Ba7Sr5Mo4N16 (P21, No. 4) by DFT-r2SCAN → mean Bader basin volume (Ba) 26.7 Å³, mean Bader basin volume (Sr) 18.4 Å³, mean Bader basin volume (Mo) 11.8 Å³, mean Bader basin volume (N) 19.5 Å³
TaV6Al (Amm2, No. 38) by DFT-r2SCAN → energy of formation -0.08 eV/atom